First-principles data

Compound & Space group & Case & Method & Work function [eV] \\
\hline
tetragonal Al4CuMo(101) surface & P4/mmm, tetragonal & 16.9 Å film & r2SCAN+SOC & 4.36 \\
hexagonal VNbLi2Se4(11-20) surface & P-6m2, hexagonal & 6.8 Å film & DFT-r2SCAN & 4.45 \\
Ti2HfO & - & (100) film, about 9 Å thick (on the ordered crystal's own axes), with Ge for the outermost Ti & HSEsol+SOC & 4.41 \\
tetragonal Fe4RuTi5(110) surface & P4/mmm, tetragonal & 6.3 Å film & DFT-PBEsol & 4.62 \\
tetragonal NiPt2CoFe2(110) surface & P4mm, tetragonal & 7.5 Å film & DFT-r2SCAN & 4.83 \\
AlAu6MgBa2 & - & (11-20) film, about 10 Å thick (on the ordered crystal's own axes), with Ag for the outermost Au & DFT-PBEsol & 3.83 \\
tetragonal ZnHf4Mg(101) surface & P4/mmm, tetragonal & 12.2 Å film & HSEsol & 3.36 \\
tetragonal Au2SrGe2(110) surface & P4/nmm, tetragonal & 4.4 Å film & DFT-HSE06 & 3.26 \\